Relaxed structures from a DFT study of a free-standing (011) film of 8 cation layers cut from polar orthorhombic (Pca21) Hf0.5Zr0.5O2; polar axis c, Hf and Zr in alternate planes, with 3 × (O replaced by 2 F) on each face per 37 Å² cell

They can include metastable forms, forms that only their symmetry keeps from distorting, and reference structures, such as a clean host or a free molecule. Many lattices were held, and may come from another functional. Learned potentials proposed many of the starting structures, and made any amorphous part.

A film (12 F, 8 Hf, 26 O and 8 Zr atoms), relaxed in r2SCAN+rVV10:
54
Lattice="5.2481 0 0 0.0182 7.1418 0 0 0 30.4" pbc="T T F"
F 5.194 3.595 6.981
F 5.111 6.49 7.249
F 4.078 1.576 8.557
F 2.42 6.568 8.674
Zr 0.124 3.401 8.848
O 1.392 1.818 8.866
Hf 0.4 7.136 8.936
F 3.341 4.182 9.02
O 0.664 5.151 9.614
Hf 2.85 1.675 10.335
O 4.206 7.045 10.482
Zr 2.556 5.389 10.591
O 4.582 2.743 10.752
O 1.553 0.142 10.868
O 1.939 3.314 11.104
O 3.906 5.141 12.195
Hf 0.208 3.535 12.422
O 1.302 5.351 12.402
Zr 0.023 6.983 12.393
F 3.329 1.155 12.487
O 0.711 1.621 12.97
O 4.052 3.311 14.015
Hf 2.813 5.236 14.051
O 1.435 3.637 14.242
Zr 2.403 1.778 14.348
O 4.471 6.564 14.255
O 1.806 6.934 14.508
O 3.724 1.548 15.969
O 1.078 1.792 16.004
Zr 5.049 3.453 15.953
O 3.361 4.807 15.961
Hf 0.128 7.046 16.107
O 0.756 5.123 16.357
O 1.722 7.059 17.47
Hf 2.651 1.653 17.772
Zr 2.511 5.203 17.784
O 4.256 6.796 17.806
O 4.162 3.278 17.905
O 1.567 3.345 18.091
F 0.481 1.528 19.254
O 0.938 5.419 19.334
O 3.167 1.095 19.638
Hf 5.254 3.613 19.619
O 3.515 5.132 19.762
Zr 4.795 6.875 19.88
O 1.684 3.336 20.86
F 4.339 2.618 21.233
O 1.115 0.086 21.284
Hf 2.066 5.35 21.334
F 0.017 4.986 21.526
Zr 2.412 1.642 21.551
F 3.629 6.882 21.711
F 2.52 4.803 23.08
F 2.701 1.721 23.419

A film (12 F, 8 Hf, 26 O and 8 Zr atoms), relaxed in r2SCAN+rVV10:
54
Lattice="5.2481 0 0 0.0182 7.1418 0 0 0 30.6" pbc="T T F"
F 0.252 3.64 6.976
F 4.994 6.51 7.445
Zr 0.085 3.434 8.835
F 2.357 6.583 8.82
F 3.995 1.682 8.864
Hf 0.376 7.115 9.13
O 1.278 1.851 9.153
F 3.4 4.205 9.24
O 0.678 5.078 9.743
O 4.169 7.002 10.618
Hf 2.779 1.629 10.701
Zr 2.531 5.376 10.846
O 1.477 0.099 11.028
F 4.65 2.801 10.978
O 1.994 3.358 11.344
O 3.935 5.107 12.408
O 3.402 1.199 12.638
Zr 5.174 7.069 12.585
O 1.322 5.411 12.658
Hf 0.312 3.591 12.799
O 0.796 1.63 13.118
O 4.235 3.374 14.344
Hf 2.873 5.252 14.311
O 1.628 3.594 14.396
Zr 2.562 1.704 14.469
O 4.506 6.616 14.472
O 1.873 6.938 14.799
O 3.762 1.563 16.224
O 1.117 1.795 16.189
O 3.416 4.84 16.222
Zr 5.114 3.449 16.346
Hf 0.157 7.083 16.313
O 0.817 5.159 16.499
O 1.692 7.078 17.745
Hf 2.604 1.685 17.952
Zr 2.496 5.227 17.996
O 4.254 6.782 18.018
O 4.076 3.319 18.184
O 1.45 3.368 18.212
F 0.443 1.575 19.482
O 0.904 5.417 19.563
O 3.135 1.126 19.83
Hf 5.2 3.639 19.889
O 3.485 5.156 19.993
Zr 4.762 6.905 20.063
O 1.672 3.351 21.046
O 1.077 0.094 21.486
F 4.311 2.612 21.488
Hf 2.034 5.37 21.549
Zr 2.372 1.646 21.749
F 5.241 4.964 21.767
F 3.601 6.903 21.911
F 2.504 4.805 23.287
F 2.618 1.723 23.624

A film (12 F, 8 Hf, 26 O and 8 Zr atoms), relaxed in r2SCAN+rVV10:
54
Lattice="5.2481 0 0 0.0182 7.1418 0 0 0 30.6" pbc="T T F"
F 0.545 3.266 7.011
F 4.802 5.681 7.771
F 2.103 7.049 8.233
O 4.39 1.558 8.848
Zr 5.203 3.537 8.795
Hf 0.326 7.012 9.02
F 1.665 2.303 9.231
F 3.326 4.341 9.28
O 0.868 5.047 9.781
Hf 3.141 1.607 10.554
O 4.139 6.85 10.599
O 1.503 0.168 10.801
O 4.69 2.916 10.935
Zr 2.534 5.451 10.913
F 2.108 3.287 11.478
O 3.85 5.118 12.508
O 3.439 1.159 12.576
O 1.241 5.355 12.581
Zr 5.2 7.047 12.622
Hf 0.169 3.53 12.728
O 0.81 1.61 13.084
O 4.195 3.307 14.328
Hf 2.8 5.222 14.345
Zr 2.553 1.692 14.406
O 1.597 3.558 14.363
O 4.445 6.647 14.476
O 1.797 6.926 14.689
O 3.748 1.541 16.203
O 1.114 1.76 16.165
O 3.454 4.835 16.208
Zr 5.131 3.423 16.302
Hf 0.143 7.061 16.289
O 0.855 5.139 16.419
O 1.709 7.048 17.704
Hf 2.601 1.668 17.917
Zr 2.511 5.208 17.977
O 4.271 6.743 17.999
O 4.086 3.296 18.152
O 1.454 3.357 18.169
F 0.462 1.549 19.439
O 0.916 5.396 19.536
O 3.148 1.099 19.797
Hf 5.209 3.616 19.853
O 3.497 5.131 19.97
Zr 4.772 6.884 20.039
O 1.685 3.327 21.008
O 1.088 0.072 21.458
F 4.329 2.583 21.452
Hf 2.044 5.345 21.522
Zr 2.385 1.624 21.715
F 5.253 4.939 21.741
F 3.61 6.879 21.886
F 2.515 4.773 23.257
F 2.633 1.706 23.589
